Calculated properties

Crystal & Space group & System & Method & Theoretical density [g/cm3] & Atomization energy per atom [eV/atom] & Density of states at the Fermi level [per eV per atom] \\
\hline
NaHfFeH6 & F-43m & no spin & GGA-PBE & 6.37 & 3.13 & 0.23 \\
ε-Au3In & - & - & r2SCAN meta-GGA & 15.91 & 3.31 & 0.292 \\